Calculated properties

- alpha-quartz SiO2 in P3221, C on Si's site next to Mg on Si's site, charge -1, spin 1/2, about C1 symmetry, nucleus: O with 1 Si at 1.66 Å, with the most spin: HSE06 ¹⁷O HFC principal value Aii (lowest in magnitude) 95.1 MHz, ¹⁷O A-tensor eigenvalue of intermediate magnitude 96.8 MHz, largest-magnitude principal value of the ¹⁷O hyperfine tensor -310 MHz, core correction A1c to the ¹⁷O Fermi-contact hyperfine coupling 113 MHz
- sapphire (Al₂O₃), pair made of nitrogen incorporated on the oxygen sublattice and an oxygen vacancy (N_O–V_O), charge 0, spin 1/2, about C1 symmetry, nucleus: O with 4 Al at 1.85 to 1.97 Å, 3.26 Å from the atom with the most spin: HSE06 ¹⁷O HFC principal value Aii (lowest in magnitude) -11.3 MHz, ¹⁷O A-tensor eigenvalue of intermediate magnitude -11.3 MHz, largest-magnitude principal value of the ¹⁷O hyperfine tensor -20.2 MHz, core correction A1c to the ¹⁷O Fermi-contact hyperfine coupling 2.03 MHz
- monoclinic HfO₂ in P2₁/c, pair made of titanium incorporated on the hafnium sublattice and an oxygen vacancy (Ti_Hf–V_O), charge 0, spin 1, on the O site with 3 Hf at a mean 2.08 Å, about C1 symmetry, nucleus: O with 4 Hf at 2.12 to 2.32 Å, 4.33 Å from the atom with the most spin: HSE06 ¹⁷O HFC principal value Aii (lowest in magnitude) -3.55 MHz, ¹⁷O A-tensor eigenvalue of intermediate magnitude -3.66 MHz, largest-magnitude principal value of the ¹⁷O hyperfine tensor -9.28 MHz, core correction A1c to the ¹⁷O Fermi-contact hyperfine coupling 1.11 MHz
- GaInO₄Zn in P2/m, gold incorporated on the gallium sublattice (Au_Ga), Ga and Zn ordered in rows, charge +1, spin 1/2, about Cs symmetry, nucleus: O with 1 Ga at 1.85 Å, 1 Au at 1.99 Å and 1 Zn at 2.04 Å, 3.42 Å from the atom with the most spin, mean of 2 alike: HSE06 ¹⁷O HFC principal value Aii (lowest in magnitude) 5.69 MHz, ¹⁷O A-tensor eigenvalue of intermediate magnitude 7.61 MHz, largest-magnitude principal value of the ¹⁷O hyperfine tensor -22.6 MHz, core correction A1c to the ¹⁷O Fermi-contact hyperfine coupling 7.21 MHz